Relaxed structures from a DFT study of F on S's site at the intrinsic stacking fault on (111) in ZnS (F-43m)

They can include metastable forms and reference structures, such as a clean host or a free molecule. Learned potentials proposed many of the starting structures, and made any amorphous part.

A guest at one site (FS95Zn96, charge +1), relaxed in r2SCAN:
192
Lattice="11.4345 -6.6017 0 0 13.2034 0 0 0 24.9151" pbc="T T T"
Zn 9.539 -3.303 -0.001
Zn 1.909 9.913 -0.001
S 5.728 -3.299 2.325
S 9.553 -3.306 2.347
S 0.01 0.006 2.344
S 3.818 0.004 2.34
S 7.633 0 2.325
S 1.913 3.305 2.34
S 5.722 3.304 2.331
S 9.536 3.304 2.319
S 0.007 6.61 2.325
S 3.817 6.611 2.325
S 7.629 6.607 2.319
S 1.913 9.926 2.347
Zn 7.633 -4.399 3.091
Zn 1.914 -1.079 3.129
Zn 5.73 -1.1 3.09
Zn 9.54 -1.097 3.092
Zn 0.023 2.197 3.129
Zn 3.819 2.205 3.097
Zn 7.633 2.203 3.085
Zn 1.912 5.512 3.09
Zn 5.724 5.509 3.085
Zn 9.53 5.502 3.08
Zn 0.007 8.81 3.091
Zn 3.82 8.811 3.092
S 7.637 -4.398 5.436
S 5.73 -1.1 5.434
S 9.542 -1.1 5.436
S 7.644 2.206 5.429
S 1.912 5.512 5.434
S 5.733 5.517 5.429
S 9.528 5.501 5.426
S 0.01 8.813 5.436
S 3.818 8.813 5.436
S 1.915 -1.06 5.504
S 0.04 2.188 5.504
S 3.844 2.219 5.456
Zn 3.829 -2.2 6.205
Zn 7.636 -2.198 6.205
Zn 1.973 1.139 6.223
Zn 5.754 1.099 6.189
Zn 9.543 1.101 6.204
Zn 0.009 4.416 6.205
Zn 3.829 4.434 6.189
Zn 7.623 4.401 6.204
Zn 11.426 4.41 6.184
Zn 1.914 7.712 6.205
Zn 5.725 7.714 6.204
Zn 9.532 7.69 6.184
F 2.255 1.302 8.426
S 7.614 -2.208 8.543
S 3.765 -2.143 8.543
S 5.719 1.123 8.525
S 9.532 1.06 8.543
S 0.026 4.332 8.543
S 3.832 4.391 8.525
S 7.636 4.409 8.544
S 11.429 4.366 8.536
S 1.895 7.698 8.543
S 5.684 7.725 8.543
S 9.496 7.715 8.536
Zn 5.689 -3.271 9.334
Zn 7.611 -0.014 9.334
Zn 3.832 0.054 9.292
Zn 9.505 3.244 9.336
Zn 1.962 3.292 9.292
Zn 5.739 3.314 9.334
Zn 0.012 6.562 9.334
Zn 3.793 6.598 9.334
Zn 7.562 6.61 9.336
Zn 9.516 -3.287 9.357
Zn 1.911 9.884 9.357
Zn 11.014 6.359 9.503
S 3.769 0.013 11.61
S 1.895 3.258 11.61
S 9.51 -3.309 11.677
S 7.6 -0.008 11.662
S 11.423 -0.019 11.663
S 5.708 3.296 11.66
S 9.513 3.286 11.666
S 3.793 6.586 11.662
S 7.602 6.596 11.667
S 11.407 6.586 11.708
S 1.889 9.891 11.677
S 5.695 9.902 11.663
Zn 11.428 -2.219 12.446
Zn 5.694 1.096 12.444
Zn 3.796 4.383 12.444
Zn 3.793 11.007 12.446
Zn 7.6 -2.203 12.464
Zn 1.905 1.1 12.472
Zn 9.512 1.08 12.46
Zn 7.609 4.393 12.466
Zn 11.416 4.358 12.491
Zn 1.892 7.683 12.464
Zn 5.691 7.698 12.46
Zn 9.482 7.708 12.491
S 7.61 -2.208 14.79
S 11.429 -2.213 14.775
S 1.887 1.09 14.786
S 5.697 1.09 14.773
S 9.515 1.089 14.788
S 3.792 4.389 14.773
S 7.609 4.393 14.792
S 11.419 4.389 14.806
S 1.893 7.694 14.79
S 5.7 7.696 14.788
S 9.511 7.695 14.806
S 3.798 11.004 14.775
Zn 9.519 -3.301 15.578
Zn 3.799 -0.007 15.579
Zn 7.605 -0.006 15.572
Zn 11.422 -0.011 15.573
Zn 1.893 3.294 15.579
Zn 5.699 3.29 15.568
Zn 9.509 3.286 15.584
Zn 3.797 6.589 15.572
Zn 7.6 6.592 15.584
Zn 11.417 6.592 15.586
Zn 1.901 9.894 15.578
Zn 5.701 9.898 15.573
S 9.522 -3.303 17.904
S 3.803 -0.005 17.904
S 7.612 -0.004 17.9
S 11.426 -0.006 17.901
S 1.897 3.295 17.904
S 5.706 3.295 17.896
S 9.519 3.295 17.909
S 3.802 6.594 17.9
S 7.613 6.596 17.909
S 11.427 6.597 17.91
S 1.9 9.898 17.904
S 5.708 9.898 17.901
Zn 11.426 -4.404 18.689
Zn 5.709 -1.106 18.687
Zn 9.519 -1.102 18.685
Zn 3.804 2.196 18.687
Zn 7.611 2.195 18.685
Zn 11.428 2.195 18.684
Zn 1.897 5.498 18.687
Zn 5.707 5.494 18.685
Zn 9.52 5.496 18.689
Zn 3.805 8.795 18.685
Zn 7.615 8.8 18.684
Zn 1.899 12.097 18.689
S 11.433 -4.402 21.021
S 5.716 -1.104 21.02
S 9.526 -1.102 21.017
S 3.808 2.199 21.019
S 7.617 2.198 21.017
S 11.432 2.201 21.017
S 1.902 5.502 21.02
S 5.712 5.498 21.017
S 9.526 5.5 21.021
S 3.809 8.801 21.017
S 7.622 8.8 21.017
S 1.904 12.102 21.021
Zn 7.623 -2.204 21.797
Zn 11.432 -2.201 21.796
Zn 1.903 1.099 21.798
Zn 5.713 1.097 21.796
Zn 9.526 1.1 21.789
Zn 3.807 4.399 21.796
Zn 7.618 4.399 21.792
Zn 11.433 4.401 21.796
Zn 1.903 7.704 21.797
Zn 5.715 7.7 21.789
Zn 9.527 7.701 21.796
Zn 3.81 11.001 21.796
S 9.535 -5.501 24.135
S 3.815 -2.198 24.135
S 7.633 -2.204 24.135
S 1.909 1.102 24.137
S 5.718 1.099 24.134
S 9.53 1.102 24.126
S 0.004 4.403 24.135
S 3.811 4.402 24.134
S 7.622 4.401 24.129
S 1.908 7.712 24.135
S 5.719 7.703 24.126
S 0.004 11.008 24.135
Zn 5.723 -3.301 24.898
Zn 0.006 0.003 24.911
Zn 3.813 0.001 24.908
Zn 7.627 -0.001 24.898
Zn 1.907 3.302 24.908
Zn 5.717 3.301 24.902
Zn 9.531 3.302 24.894
Zn 0.003 6.607 24.898
Zn 3.813 6.606 24.898
Zn 7.625 6.603 24.894

A guest at one site (FS95Zn96, charge +1), relaxed in r2SCAN:
192
Lattice="11.4345 -6.6017 0 0 13.2034 0 0 0 24.9151" pbc="T T T"
Zn 1.906 9.921 0
S 5.719 -3.29 2.319
S 9.536 -3.291 2.33
S 0.002 0.014 2.338
S 3.81 0.014 2.338
S 7.623 0.013 2.317
S 1.906 3.315 2.331
S 5.71 3.311 2.33
S 9.528 3.312 2.319
S 0.001 6.62 2.321
S 3.811 6.62 2.321
S 7.623 6.614 2.317
S 1.906 9.94 2.348
Zn 7.624 -4.389 3.083
Zn 1.906 -1.062 3.138
Zn 5.721 -1.09 3.08
Zn 9.53 -1.085 3.081
Zn 0.007 2.213 3.104
Zn 3.805 2.213 3.104
Zn 7.622 2.213 3.083
Zn 1.906 5.52 3.088
Zn 5.717 5.517 3.081
Zn 9.525 5.511 3.08
Zn 0.002 8.82 3.087
Zn 3.81 8.82 3.087
S 7.622 -4.387 5.428
S 5.723 -1.093 5.427
S 9.523 -1.079 5.424
S 7.625 2.214 5.428
S 1.906 5.519 5.431
S 5.723 5.523 5.424
S 9.524 5.509 5.427
S 0.004 8.825 5.432
S 3.808 8.825 5.432
S 1.906 -1.025 5.511
S 0 2.22 5.461
S 3.812 2.22 5.461
Zn 9.521 -5.498 6.17
Zn 3.816 -2.179 6.18
Zn 7.63 -2.19 6.199
Zn 11.424 -2.168 6.189
Zn 5.725 1.104 6.17
Zn 9.532 1.118 6.193
Zn 3.822 4.434 6.188
Zn 7.616 4.412 6.199
Zn 11.431 4.422 6.18
Zn 1.906 7.718 6.199
Zn 5.714 7.72 6.193
Zn 1.906 1.186 6.265
F 1.907 1.455 8.306
S 9.506 -5.478 8.523
S 7.614 -2.201 8.54
S 11.43 -2.222 8.525
S 5.741 1.124 8.523
S 9.547 1.09 8.535
S 3.816 4.38 8.525
S 7.633 4.401 8.54
S 1.906 7.702 8.54
S 5.7 7.691 8.535
S 0.015 10.989 8.534
S 3.797 10.989 8.534
Zn 1.906 3.278 9.236
Zn 9.52 -3.278 9.344
Zn 7.656 -0.003 9.329
Zn 5.726 3.323 9.344
Zn 9.519 3.272 9.333
Zn 0.016 6.584 9.33
Zn 3.796 6.584 9.33
Zn 7.59 6.599 9.329
Zn 5.727 9.874 9.333
Zn 1.906 9.877 9.368
Zn 4.151 -0.179 9.454
Zn 11.095 6.422 9.454
S 1.906 3.26 11.577
S 9.526 -3.309 11.666
S 3.814 -0.01 11.684
S 7.623 -0.008 11.66
S 5.721 3.293 11.666
S 9.53 3.29 11.664
S 0.004 6.585 11.66
S 3.808 6.585 11.66
S 7.623 6.593 11.66
S 11.433 6.591 11.684
S 1.906 9.891 11.684
S 5.717 9.892 11.664
Zn 0.013 4.379 12.434
Zn 3.799 4.379 12.434
Zn 7.621 -2.207 12.464
Zn 1.906 1.117 12.455
Zn 5.741 1.106 12.477
Zn 9.535 1.084 12.46
Zn 7.626 4.395 12.464
Zn 11.431 4.368 12.483
Zn 1.906 7.679 12.464
Zn 5.712 7.686 12.46
Zn 9.506 7.707 12.477
Zn 3.815 10.97 12.483
S 7.624 -2.208 14.789
S 1.906 1.091 14.774
S 5.718 1.093 14.795
S 9.53 1.091 14.787
S 0.008 4.388 14.766
S 3.804 4.388 14.766
S 7.623 4.394 14.789
S 11.433 4.393 14.8
S 1.906 7.693 14.789
S 5.716 7.692 14.787
S 9.528 7.695 14.795
S 3.813 10.994 14.8
Zn 9.535 -3.302 15.572
Zn 3.812 -0.007 15.58
Zn 7.627 -0.008 15.58
Zn 1.906 3.294 15.574
Zn 5.711 3.299 15.572
Zn 9.524 3.289 15.581
Zn 0.002 6.587 15.57
Zn 3.81 6.587 15.57
Zn 7.619 6.593 15.58
Zn 1.906 9.89 15.584
Zn 5.722 9.891 15.581
Zn 0 13.197 15.58
S 9.532 -3.302 17.898
S 0.002 -0.001 17.903
S 3.81 -0.001 17.903
S 7.622 -0.003 17.905
S 1.906 3.298 17.898
S 5.715 3.3 17.898
S 9.528 3.297 17.906
S 0 6.596 17.897
S 3.812 6.596 17.897
S 7.624 6.599 17.905
S 1.906 9.899 17.907
S 5.718 9.899 17.906
Zn 7.627 -4.402 18.684
Zn 5.717 -1.103 18.686
Zn 9.53 -1.102 18.684
Zn 0.001 2.2 18.685
Zn 3.811 2.2 18.685
Zn 7.619 2.199 18.684
Zn 1.906 5.5 18.683
Zn 5.717 5.499 18.684
Zn 9.53 5.499 18.686
Zn -0.001 8.796 18.684
Zn 3.812 8.796 18.684
Zn 1.906 12.1 18.688
S 7.626 -4.399 21.015
S 1.906 -1.097 21.018
S 5.717 -1.098 21.017
S 9.53 -1.098 21.015
S 0.002 2.204 21.016
S 3.81 2.204 21.016
S 7.62 2.203 21.015
S 1.906 5.507 21.016
S 5.717 5.504 21.015
S 9.529 5.504 21.017
S 0 8.805 21.016
S 3.812 8.805 21.016
Zn 9.531 -5.498 21.793
Zn 3.811 -2.198 21.795
Zn 7.625 -2.198 21.791
Zn 1.906 1.104 21.795
Zn 5.715 1.103 21.793
Zn 9.528 1.104 21.788
Zn 0.001 4.406 21.792
Zn 3.811 4.406 21.792
Zn 7.622 4.404 21.791
Zn 1.906 7.709 21.796
Zn 5.719 7.706 21.788
Zn 0.001 11.006 21.795
S 9.533 -5.494 24.13
S 3.812 -2.19 24.132
S 7.627 -2.195 24.127
S 1.906 1.109 24.132
S 5.714 1.107 24.13
S 9.528 1.108 24.124
S 0.002 4.411 24.129
S 3.81 4.411 24.129
S 7.62 4.407 24.127
S 1.906 7.721 24.134
S 5.718 7.71 24.124
S 0 11.013 24.132
Zn 5.719 -3.293 24.894
Zn 9.533 -3.294 24.901
Zn 0.003 0.009 24.907
Zn 3.809 0.009 24.907
Zn 7.623 0.008 24.892
Zn 1.906 3.31 24.903
Zn 5.713 3.308 24.901
Zn 9.527 3.309 24.894
Zn 0.001 6.614 24.895
Zn 3.811 6.614 24.895
Zn 7.624 6.61 24.892

A guest at one site (FS95Zn96, charge +1), relaxed in r2SCAN:
192
Lattice="11.4345 -6.6017 0 0 13.2034 0 0 0 24.9151" pbc="T T T"
S 11.429 -6.598 2.33
S 9.514 -3.292 2.321
S 3.806 0.004 2.328
S 7.62 0.005 2.319
S 11.429 0.006 2.325
S 1.9 3.304 2.33
S 5.718 3.307 2.323
S 9.524 3.304 2.323
S 3.807 6.605 2.323
S 7.616 6.604 2.325
S 1.901 9.899 2.323
S 5.712 9.903 2.319
Zn 11.412 -4.388 3.067
Zn 5.719 -1.101 3.075
Zn 9.524 -1.091 3.092
Zn 3.819 2.211 3.069
Zn 7.622 2.202 3.091
Zn 11.426 2.205 3.096
Zn 1.901 5.511 3.088
Zn 5.71 5.507 3.096
Zn 9.518 5.501 3.088
Zn 3.81 8.803 3.091
Zn 7.613 8.802 3.092
Zn 1.9 12.092 3.069
S 11.397 -4.379 5.437
S 5.726 -1.105 5.421
S 9.523 -1.091 5.435
S 3.824 2.213 5.445
S 7.618 2.203 5.435
S 11.43 2.214 5.44
S 1.9 5.515 5.432
S 5.704 5.499 5.44
S 9.515 5.5 5.432
S 3.807 8.806 5.435
S 7.613 8.803 5.435
S 1.902 12.087 5.445
Zn 1.887 1.112 5.817
Zn 3.84 -2.202 6.189
Zn 7.63 -2.204 6.212
Zn 11.432 -2.163 6.212
Zn 5.733 1.077 6.189
Zn 9.527 1.108 6.212
Zn 3.794 4.429 6.224
Zn 7.609 4.401 6.214
Zn 11.402 4.403 6.224
Zn 1.899 7.715 6.214
Zn 5.71 7.7 6.212
Zn 9.496 7.686 6.212
S 9.539 -5.481 8.54
S 7.602 -2.188 8.547
S 11.422 -2.219 8.54
S 5.725 1.12 8.534
S 9.551 1.128 8.548
S 7.624 4.402 8.548
S 1.906 7.701 8.548
S 5.705 7.67 8.548
S 3.798 10.987 8.534
S 3.759 4.325 8.554
S 0.04 11.087 8.554
F 1.587 1.285 8.802
Zn 9.502 -3.285 9.337
Zn 7.662 0.016 9.336
Zn 9.556 3.342 9.336
Zn 0.007 6.593 9.337
Zn 3.79 6.558 9.336
Zn 7.634 6.6 9.337
Zn 5.723 9.861 9.336
Zn 0.015 0.087 9.352
Zn 1.838 3.245 9.352
Zn 5.716 3.325 9.356
Zn 1.884 9.892 9.356
Zn 4.146 -0.193 9.486
S 9.525 -3.298 11.666
S 0.014 0.011 11.664
S 3.812 0 11.707
S 7.626 0.003 11.666
S 1.903 3.283 11.664
S 5.722 3.302 11.677
S 9.538 3.307 11.666
S 0.002 6.595 11.666
S 3.811 6.591 11.666
S 7.63 6.604 11.666
S 1.907 9.898 11.677
S 5.716 9.899 11.666
Zn 9.529 -5.495 12.462
Zn 7.623 -2.2 12.464
Zn 11.43 -2.203 12.462
Zn 1.885 1.113 12.487
Zn 5.742 1.114 12.486
Zn 9.537 1.104 12.459
Zn 3.811 4.397 12.463
Zn 7.633 4.406 12.464
Zn 1.907 7.691 12.464
Zn 5.719 7.694 12.459
Zn 0.004 11.005 12.463
Zn 3.813 10.975 12.486
S 9.533 -5.502 14.79
S 7.624 -2.201 14.791
S 1.912 1.097 14.803
S 5.722 1.1 14.804
S 9.532 1.101 14.788
S 0.003 4.398 14.79
S 3.81 4.398 14.791
S 7.625 4.401 14.792
S 1.907 7.701 14.792
S 5.719 7.699 14.788
S 0.002 11.006 14.79
S 3.814 10.999 14.804
Zn 9.531 -3.302 15.576
Zn 3.818 -0.004 15.588
Zn 7.632 -0.002 15.581
Zn 1.907 3.302 15.583
Zn 5.719 3.305 15.58
Zn 9.531 3.301 15.576
Zn 0.002 6.6 15.575
Zn 3.813 6.6 15.576
Zn 7.625 6.601 15.576
Zn 1.903 9.899 15.58
Zn 5.724 9.896 15.581
Zn -0.001 13.202 15.583
S 5.719 -3.302 17.907
S 9.529 -3.301 17.904
S 0 0 17.909
S 3.812 0 17.912
S 7.625 0 17.907
S 1.906 3.301 17.909
S 5.717 3.302 17.907
S 9.529 3.301 17.904
S 0 6.601 17.904
S 3.812 6.602 17.904
S 7.624 6.602 17.904
S 1.905 9.902 17.907
Zn 7.625 -4.402 18.684
Zn 1.905 -1.101 18.687
Zn 5.72 -1.101 18.685
Zn 9.531 -1.101 18.684
Zn -0.001 2.201 18.686
Zn 3.812 2.202 18.687
Zn 7.624 2.201 18.684
Zn 1.906 5.503 18.684
Zn 5.718 5.503 18.684
Zn 9.528 5.501 18.684
Zn -0.001 8.802 18.684
Zn 3.811 8.802 18.684
S 7.622 -4.401 21.017
S 11.432 -4.4 21.019
S 1.904 -1.099 21.019
S 5.716 -1.099 21.018
S 9.528 -1.1 21.017
S 3.809 2.202 21.019
S 7.621 2.202 21.017
S 11.433 2.202 21.017
S 1.904 5.503 21.018
S 5.715 5.502 21.017
S 9.527 5.502 21.018
S 3.81 8.804 21.017
Zn 9.527 -5.501 21.792
Zn 3.81 -2.199 21.79
Zn 7.622 -2.2 21.788
Zn 1.904 1.102 21.791
Zn 5.716 1.101 21.79
Zn 9.527 1.101 21.788
Zn -0.001 4.403 21.792
Zn 3.809 4.403 21.791
Zn 7.621 4.402 21.79
Zn 11.432 4.402 21.791
Zn 1.904 7.704 21.79
Zn 5.716 7.703 21.788
S 9.525 -5.5 24.131
S 3.808 -2.198 24.129
S 7.619 -2.198 24.126
S 11.432 -2.198 24.131
S 1.902 1.103 24.131
S 5.713 1.102 24.129
S 9.526 1.103 24.126
S 3.808 4.403 24.13
S 7.62 4.403 24.128
S 11.431 4.404 24.13
S 1.903 7.704 24.128
S 5.714 7.703 24.126
Zn 11.43 -6.6 24.896
Zn 9.523 -3.297 24.892
Zn 3.808 0.002 24.894
Zn 7.621 0.003 24.892
Zn 11.431 0.004 24.897
Zn 1.902 3.304 24.897
Zn 5.715 3.304 24.893
Zn 9.525 3.302 24.896
Zn 3.809 6.605 24.896
Zn 7.618 6.603 24.897
Zn 1.902 9.904 24.893
Zn 5.714 9.903 24.892

A guest at one site (FS95Zn96, charge +1), relaxed in r2SCAN:
192
Lattice="11.4345 -6.6017 0 0 13.2034 0 0 0 24.9151" pbc="T T T"
Zn 0 0 0.001
S 5.718 -3.301 2.318
S 9.529 -3.299 2.323
S 0.001 0 2.327
S 3.813 -0.001 2.323
S 7.624 0 2.32
S 1.906 3.302 2.323
S 5.718 3.301 2.318
S 9.528 3.3 2.323
S 0.001 6.601 2.318
S 3.812 6.602 2.32
S 7.622 6.601 2.323
S 1.908 9.902 2.323
Zn 7.623 -4.401 3.099
Zn 1.908 -1.101 3.101
Zn 5.719 -1.101 3.099
Zn 9.529 -1.099 3.099
Zn 0.001 2.202 3.101
Zn 3.813 2.201 3.099
Zn 7.622 2.2 3.099
Zn 1.906 5.503 3.099
Zn 5.716 5.5 3.099
Zn 9.528 5.501 3.101
Zn 0.001 8.802 3.099
Zn 3.814 8.801 3.099
S 7.624 -4.402 5.433
S 1.907 -1.101 5.435
S 5.718 -1.1 5.431
S 9.529 -1.1 5.431
S 0.001 2.201 5.435
S 3.812 2.2 5.433
S 7.623 2.2 5.431
S 1.907 5.502 5.431
S 5.717 5.501 5.431
S 9.529 5.501 5.435
S 0.001 8.803 5.433
S 3.812 8.802 5.431
Zn 9.53 -5.502 6.206
Zn 3.814 -2.202 6.203
Zn 7.623 -2.2 6.203
Zn 1.906 1.1 6.206
Zn 5.718 1.1 6.203
Zn 9.529 1.1 6.203
Zn 0.001 4.403 6.203
Zn 3.812 4.401 6.203
Zn 7.622 4.4 6.203
Zn 1.907 7.702 6.203
Zn 5.717 7.702 6.203
Zn 0.001 11.003 6.206
S 9.529 -5.501 8.548
S 3.815 -2.202 8.541
S 7.622 -2.199 8.541
S 1.906 1.1 8.548
S 5.72 1.101 8.541
S 9.529 1.098 8.541
S 0.001 4.404 8.541
S 3.814 4.403 8.541
S 7.621 4.399 8.541
S 1.907 7.7 8.541
S 5.716 7.702 8.541
S 0.001 11.003 8.548
Zn 5.72 -3.302 9.317
Zn 9.529 -3.296 9.308
Zn 0.001 0 9.313
Zn 3.817 -0.002 9.308
Zn 7.624 0 9.318
Zn 1.907 3.306 9.308
Zn 5.715 3.299 9.317
Zn 9.525 3.297 9.308
Zn 0.001 6.604 9.317
Zn 3.812 6.602 9.318
Zn 7.619 6.6 9.308
Zn 1.91 9.899 9.308
S 5.723 -3.304 11.664
S 9.528 -3.289 11.656
S 0.001 0 11.68
S 3.823 -0.005 11.656
S 7.624 0 11.665
S 1.907 3.313 11.656
S 5.713 3.298 11.664
S 9.519 3.294 11.656
S 0.001 6.607 11.664
S 3.812 6.602 11.665
S 7.613 6.596 11.656
S 1.916 9.896 11.656
Zn 9.501 -5.485 12.395
Zn 3.818 -2.204 12.431
Zn 7.621 -2.197 12.443
Zn 1.934 1.116 12.395
Zn 5.722 1.1 12.443
Zn 9.527 1.096 12.443
Zn 0 4.408 12.431
Zn 3.814 4.405 12.443
Zn 7.617 4.397 12.431
Zn 1.908 7.698 12.443
Zn 5.714 7.702 12.443
Zn 0 10.97 12.395
S 9.496 -5.482 14.771
S 3.822 -2.207 14.777
S 7.629 -2.201 14.79
S 1.939 1.119 14.771
S 5.715 1.095 14.79
S 9.527 1.105 14.79
S 0 4.413 14.777
S 3.806 4.401 14.79
S 7.613 4.395 14.777
S 1.909 7.707 14.79
S 5.721 7.697 14.79
S 0 10.964 14.771
Zn 0 0 15.011
Zn 5.728 -3.307 15.565
Zn 9.542 -3.274 15.564
Zn 3.83 -0.025 15.564
Zn 7.623 0 15.569
Zn 1.894 3.328 15.564
Zn 5.707 3.295 15.565
Zn 9.499 3.298 15.564
Zn 0 6.613 15.565
Zn 3.812 6.602 15.569
Zn 7.606 6.577 15.564
Zn 1.936 9.899 15.564
S 9.555 -3.364 17.897
S 5.706 -3.294 17.898
S 3.744 0.009 17.897
S 7.623 0 17.904
S 1.88 3.238 17.897
S 5.729 3.307 17.898
S 9.571 3.355 17.897
S 0 6.588 17.898
S 3.812 6.602 17.904
S 7.691 6.611 17.897
S 1.865 9.956 17.897
F 0.001 0 18.327
Zn 7.607 -4.392 18.689
Zn 1.874 -1.082 18.739
Zn 5.692 -1.089 18.679
Zn 9.532 -1.129 18.679
Zn 0 2.163 18.739
Zn 3.828 2.21 18.689
Zn 7.647 2.217 18.679
Zn 1.903 5.473 18.679
Zn 5.744 5.513 18.679
Zn 9.561 5.52 18.739
Zn 0 8.783 18.689
Zn 3.789 8.819 18.679
S 7.618 -4.398 21.013
S 1.883 -1.087 21.031
S 5.709 -1.093 21.005
S 9.528 -1.112 21.005
S 0 2.173 21.031
S 3.817 2.204 21.013
S 7.634 2.205 21.005
S 1.908 5.49 21.005
S 5.727 5.508 21.005
S 9.553 5.515 21.031
S 0 8.796 21.013
S 3.801 8.806 21.005
Zn 9.511 -5.491 21.826
Zn 3.811 -2.2 21.793
Zn 7.615 -2.196 21.796
Zn 1.924 1.111 21.826
Zn 5.726 1.106 21.796
Zn 9.53 1.09 21.796
Zn 0 4.399 21.793
Zn 3.821 4.406 21.796
Zn 7.625 4.402 21.793
Zn 1.906 7.692 21.796
Zn 5.709 7.707 21.796
Zn 0 10.982 21.826
S 9.527 -5.5 24.14
S 3.808 -2.199 24.119
S 7.621 -2.199 24.121
S 1.909 1.102 24.14
S 5.72 1.102 24.121
S 9.529 1.097 24.121
S 0 4.397 24.119
S 3.815 4.403 24.121
S 7.627 4.403 24.119
S 1.906 7.699 24.121
S 5.715 7.704 24.121
S 0 11 24.14
Zn 5.715 -3.3 24.904
Zn 9.526 -3.295 24.911
Zn 3.819 -0.001 24.911
Zn 7.623 0 24.907
Zn 1.909 3.307 24.911
Zn 5.72 3.302 24.904
Zn 9.525 3.295 24.911
Zn 0 6.599 24.904
Zn 3.812 6.602 24.907
Zn 7.616 6.601 24.911
Zn 1.91 9.897 24.911
